crystal; case; functional; remark; result
In2O3 in the amorphous state; "In atom (neighbours O at 2.12, 2.18, 2.29, 2.31 and 2.63 Å; H at 1.72 Å; nearest metal In at 3.38 Å; 1.72 Å from the defect) at interstitial H (charge -1; as H on metal; nearest metals In at 1.7 Å, In at 3.1 Å, In at 3.1 Å, In at 3.2 Å and In at 3.5 Å)"; LAK on r2SCAN geometries; "such values missed their lab check, which had only other elements; a learned potential made the glass; usually not the lowest form at this charge; includes a lasting rearrangement of the glass"; "nuclear quadrupole interaction constant C_Q(¹¹⁵In) -473 MHz; EFG asymmetry parameter η 0.48"
amorphous In-Zn oxide (In:Zn = 5:1); "In atom (bonded to 5 O; to 6 O without the defect; 2.50 Å from the defect) at an O vacancy holding two H (charge +2; as one H on metal and a hydroxyl; the missing O was bonded to 2 In and 1 Zn; nearest metals Zn at 1.9 Å, In at 2.3 Å, In at 2.5 Å, Zn at 2.7 Å and In at 3.4 Å)"; LAK on r2SCAN geometries; "such values missed their lab check, which had only other elements; a learned potential made the glass"; nuclear quadrupole interaction constant C_Q(¹¹⁵In) -236 MHz
amorphous oxide of In and Zn in the atomic ratio 1:1; "In atom (with a share of the trapped electrons; neighbours O at 2.07, 2.15, 2.31 and 2.58 Å; nearest metal In at 2.67 Å; 2.65 Å from the defect) at interstitial H (charge -1; as a hydroxyl; nearest metals In at 2.6 Å, Zn at 2.6 Å, In at 2.6 Å, In at 2.9 Å and Zn at 2.9 Å)"; HSE06 on r2SCAN geometries; "such values missed their lab check, which had only other elements; a learned potential made the glass; metals trap two of the electrons, and in HSE06 such forms are almost never as stable as charge +1; includes a lasting rearrangement of the glass"; "nuclear quadrupole interaction constant C_Q(¹¹⁵In) -387 MHz; EFG asymmetry parameter η 0.81"
amorphous oxide of In and Ga in the atomic ratio 3:1; "In atom (bonded to 5 O; 2.57 Å from the defect) at an O vacancy (charge +2; the missing O was bonded to 3 In; nearest metals In at 2.5 Å, In at 2.6 Å, In at 2.9 Å, Ga at 3.1 Å and In at 3.2 Å)"; LAK on r2SCAN geometries; "such values missed their lab check, which had only other elements; a learned potential made the glass; includes a lasting rearrangement of the glass"; nuclear quadrupole interaction constant C_Q(¹¹⁵In) 116 MHz
amorphous phase of In-Ga-Zn-O with 3:2:1 cation stoichiometry; "In atom (bonded to 5 O and 1 H; to 6 O without the defect; 1.95 Å from the defect) at an O vacancy holding one H (charge -1; as H on metal; the missing O was bonded to 4 In; nearest metals In at 1.9 Å, In at 2.1 Å, In at 2.4 Å, In at 2.9 Å and Ga at 3.5 Å)"; r2SCAN meta-GGA; "such values missed their lab check, which had only other elements; a learned potential made the glass; it may ionize in a larger cell; metals trap two of the electrons, and in HSE06 such forms are almost never as stable as charge +1"; "nuclear quadrupole interaction constant C_Q(¹¹⁵In) 235 MHz; EFG asymmetry parameter η 0.58"
amorphous oxide of In and Ga in the atomic ratio 2:1; "In atom (bonded to 6 O; 3.85 Å from the defect) at interstitial H (charge +1; as a hydroxyl; nearest metals Ga at 2.3 Å, In at 2.4 Å, Ga at 2.6 Å, In at 3.0 Å and In at 3.4 Å)"; HSE06 on r2SCAN geometries; "such values missed their lab check, which had only other elements; a learned potential made the glass"; nuclear quadrupole interaction constant C_Q(¹¹⁵In) -168 MHz
amorphous In-Zn oxide (In:Zn = 2:1); "In atom (bonded to 6 O; 2.81 Å from the defect) at an O vacancy with one H 3.8 Å away (charge -1; as H on metal; the missing O was bonded to 3 In and 1 Zn; the metals nearest to the vacant site are Zn at 1.8 Å, In at 1.8 Å, In at 2.2 Å, Zn at 2.9 Å and In at 3.2 Å)"; LAK on r2SCAN geometries; "such values missed their lab check, which had only other elements; a learned potential made the glass; it may ionize in a larger cell; metals trap two of the electrons, and in HSE06 such forms are almost never as stable as charge +1; the sign means little, as η is near 1"; nuclear quadrupole interaction constant C_Q(¹¹⁵In) 254 MHz
amorphous oxide of In and Ga in the atomic ratio 1:1; "In atom (neighbours O at 2.07, 2.07, 2.10 and 2.19 Å; H at 1.90 Å; nearest metal Ga at 3.29 Å; 1.9 Å from the defect) at an O vacancy holding two H (charge 0; as two H on metals; the missing O was bonded to 3 In and 1 Ga; nearest metals In at 1.9 Å, In at 2.1 Å, Ga at 2.4 Å, In at 2.5 Å and In at 3.9 Å)"; LAK on r2SCAN geometries; "such values missed their lab check, which had only other elements; a learned potential made the glass; the sign means little, as η is near 1"; "nuclear quadrupole interaction constant C_Q(¹¹⁵In) -170 MHz; EFG asymmetry parameter η 0.97"
amorphous In-Ga-Zn oxide (In:Ga:Zn = 3:1:1); "In atom (bonded to 6 O; 3.75 Å from the defect) at an O vacancy holding two H (charge 0; as two H on metals; the missing O was bonded to 2 In and 1 Ga; nearest metals In at 1.8 Å, Ga at 2.0 Å, In at 2.9 Å, Zn at 3.1 Å and In at 3.3 Å)"; HSE06 on r2SCAN geometries; "such values missed their lab check, which had only other elements; a learned potential made the glass; includes a lasting rearrangement of the glass"; nuclear quadrupole interaction constant C_Q(¹¹⁵In) 143 MHz
amorphous oxide of In and Zn in the atomic ratio 1:2; "In atom (bonded to 6 O; 2.57 Å from the defect) at interstitial H (charge +1; as a hydroxyl; nearest metals Zn at 2.2 Å, Zn at 2.5 Å, In at 2.6 Å, In at 2.6 Å and In at 2.8 Å)"; HSE06 on r2SCAN geometries; "such values missed their lab check, which had only other elements; a learned potential made the glass"; nuclear quadrupole interaction constant C_Q(¹¹⁵In) -107 MHz
amorphous In-Ga-Zn oxide (In:Ga:Zn = 4:1:1); In atom (bonded to 6 O at 2.16 to 2.41 Å), defect-free, quenched sample 5; LAK on r2SCAN geometries; "such values missed their lab check, which had only other elements; a learned potential made the glass"; nuclear quadrupole interaction constant C_Q(¹¹⁵In) 264 MHz